Calculated properties

Task: estimate the r²SCAN result for Pd2Ba3 [R-3, no. 148].
Answer: field gradient Vzz (Pd) -7.58 ×10²¹ V/m², field gradient's asymmetry (Pd) 0.26, quadrupole coupling size (Pd) 121 MHz and highest NQR line (Pd) 35.8 MHz

Q: What does HSE give for IrAl2O6 [P4_2/mnm, no. 136]?
A: The calculated least direct gap is 1.12 eV.

Task: estimate the r²SCAN result for SnCuPd2 [Pmmn, no. 59].
Answer: volume 15.3 Å³/atom

Q: What does r²SCAN give for MnRu5 [P-62m]?
A: The largest spin moment within a sphere is 3.09 μB.

Q: What does r2SCAN+U shifted to the HSE06 gap give for LiCo(CO3)(PO4) [P21]?
A: The refractive index at 589 nm (at 20° from a) is 2.00, the refractive index at 589 nm (along b) is 2.29 and the refractive index at 589 nm (at 17° from c) is 2.36.

Q: What does r2SCAN+U give for MnTi3Sb2P6O24 [P1, no. 1]?
A: The field gradient Vzz (Mn) is 5.27 ×10²¹ V/m², the field gradient's asymmetry (Mn) is 0.03, the quadrupole coupling size (Mn) is 42.0 MHz and the highest NQR line (Mn) is 12.6 MHz.

Q: What does r2SCAN+U give for cobalt sulfate (CoSO4) [Cmcm, no. 63]?
A: The elastic constant (C11) is 218 GPa, the elastic constant (C12) is 59.0 GPa, the elastic constant (C13) is 70.3 GPa, the elastic constant (C22) is 131 GPa, the elastic constant (C23) is 37.1 GPa and the elastic constant (C33) is 109 GPa.

Task: estimate the r²SCAN result for CdAsP [I2_12_12_1, no. 24].
Answer: distance to the next valence band 0.53 eV

Q: What does r2SCAN+rVV10 give for RbTl2MnS4 [I-42m]?
A: The volume is 25.6 Å³/atom.

Q: What does r²SCAN give for BaAu2Al [Pnma]?
A: The elastic constant (C11) is 83.2 GPa, the elastic constant (C12) is 46.3 GPa, the elastic constant (C13) is 58.6 GPa, the elastic constant (C22) is 92.8 GPa, the elastic constant (C23) is 36.9 GPa and the elastic constant (C33) is 83.5 GPa.

Q: What does r²SCAN give for Fe3MnZr2 [P6_3/mmc, no. 194]?
A: The mean Bader basin volume (Zr) is 14.9 Å³, the mean Bader basin volume (Mn) is 15.0 Å³ and the mean Bader basin volume (Fe) is 15.6 Å³.

Q: What does r²SCAN give for AgGd5S8 [I-4, no. 82]?
A: The electron mass (in the ab plane) is 0.84 m_e and the electron mass (along c) is 1.7 m_e.